{"compound": "Pt2CuZn(110) surface", "space_group": "Fm-3m, cubic", "system": "8.5-Å-thick slab", "method": "DFT-PBEsol", "surface energy [J/m2]": 1.78}